First-principles data

Compound & Space group & Case & experiment & Theory & Result \\
\hline
CaF2-type NiSi2 & - & - & a = 5.39 Å (fluorite) & GGA-PBE & unit-cell edge length a 5.451 Å \\
Al2PAs & R3m & (11-20) surface, 9.9 Å film & - & HSEsol & calculated bandgap energy 1.50 eV \\
rock-salt InN & Fm-3m & (001) surface, 14.0 Å film & - & GGA-PBEsol & surface energy 0.93 J m-2 \\
InN4Sc3 & P-43m, cubic & - & - & GGA-PBE & mixing energy relative to ScN and InN in the F-43m structure 0.846 meV atom⁻¹ \\